Simulation summary

A vacancy on the magnesium sublattice in MgCd2S3 [No. 44] was studied in r2SCAN with HSE06 band edges (remark: further charges may be stable), where its free-to-bound emission linewidth at room temperature (electron capture in charge state -1) equals 0.43 eV.
Within DFT-r2SCAN, the (001) surface of HfTi5C5 [No. 12] (outermost layer a half layer of Ti, subsurface TiC) is found to have a surface relaxation Δz of the outer Ti atoms (relative to the slab center, outward positive) of -0.22 Å.
N on Se's site in CuZn2InSe4 [I-42m] (in the growth that favours it most) was studied in r2SCAN with HSE06 band edges, where its midgap formation energy equals 2.62 eV.
Within PBE0, a silicon-on-aluminum substitution complexed with a silicon-on-aluminum substitution in α-alumina [No. 167] is found to have a (2-/2+) charge transition level above the VBM of 6.81 eV.
Hydrogen in an interstitial position in Ba3Al4O9 [No. 2] was studied in DD-RSH-CAM, where its (-/+) charge transition level above the VBM equals 5.09 eV and its (-/+) charge transition level below the CBM equals 2.38 eV.
The (100) surface of LiFe2F6 [No. 102] (outermost layer 3 F, subsurface LiFe2) was studied in r2SCAN+U, where its specific surface energy equals 0.70 J/m².
An aluminum-on-silicon substitution complexed with a hafnium-on-silicon substitution in α-quartz silica was studied in DFT-r2SCAN, where its (-/0) charge transition level above the VBM equals 0.95 eV.
Within DFT-HSE06, the (10-1) surface of scandium(III) telluride (Sc2Te3) [No. 11] (outermost layer Te, subsurface Te and Sc, from the bulk band edges) is found to have a valence band maximum below the vacuum level of 5.27 eV.
A nitrogen-on-oxygen substitution in CaS3O10 [No. 14] (4e site, x = 0.18, y = 0.65, z = 0.35, in the growth limit that most favours the defect) was studied in r2SCAN with HSE06 band edges, where its midgap formation energy equals 1.92 eV.
A vacancy on the sodium sublattice in β-sodium borohydride [No. 137] (in equilibrium with the host's decomposition products) was studied in r2SCAN with HSE06 band edges (remark: further charges may be stable), where its midgap formation energy equals 2.37 eV.
The (110) surface of Cd2OS [No. 122] (outermost layer Cd, subsurface OS, from the bulk band edges) was studied in DFT-HSE06, where its valence band maximum below the vacuum level equals 6.44 eV.
Within r2SCAN+rVV10 with HSE06 band edges, an arsenic-on-selenium substitution in barium triselenide (BaSe3) [No. 113] (2c site (0, 0.5, 0.17), most favorable growth conditions for this defect) is found to have a defect formation energy of the +1 charge state for E_F at the valence band edge of 0.37 eV, a defect formation energy of the 0 charge state for E_F at the valence band edge of 0.87 eV and a defect formation energy of the -1 charge state for E_F at the valence band edge of 1.74 eV.